Simulation summary

[DFT (PBEsol)] RhIrMg4Ge2 (P-6m2, No. 187): compression modulus = 104 GPa